Simulation summary

At the GGA-PBEsol level, a sheet of GaTe shows a lowest optical-branch frequency at the BZ center (negative for an imaginary mode) of 43.09 cm^-1.